Calculated properties

crystal, space group, system, theory, remark, result
ZrPdGe, Pnma, -, HSE12+SOC, -, calculated band gap 0.00 eV
Ca4MgTe5, Immm, -, r2SCAN, -, density 4.354 g/cm³; mean distance to the nearest neighbour 3.115 Å; lattice constant a 4.444 Å; lattice constant b 6.337 Å; lattice constant c 22.28 Å; mean distance from Te to its 6 nearest neighbours 3.155 Å
V3Ta2NbC6, P4mm, "neutral V vacancy (site 3 of 3), 48-atom cell", r2SCAN, -, mean outward shift of the defect site's first shell of neighbours 0.051 Å; largest shift of a host atom 0.151 Å
BaMnP2Se8, P-3, -, r2SCAN+rVV10, -, largest spin moment on one atom 3.420 μB
K3Ta2BiO9, P-3m1, "Zr substituting for Ta, 1 in 4", LAK, -, calculated widest gap near the Fermi level 1.917 eV; calculated gap between filled and empty levels 0.000 eV
ScHfN2, P63/mmc, -, r2SCAN, -, lattice constant a 3.173 Å; lattice constant c 10.61 Å
Ba7S14Tl12Zn2, P1, middle pair, HISS, doubtful: it includes the strain energy of another functional's geometry, interaction energy of the pair (negative for attraction) -0.613 eV
β-calcium nitride, -, -, HSE06, -, volume 18.1 Å³/atom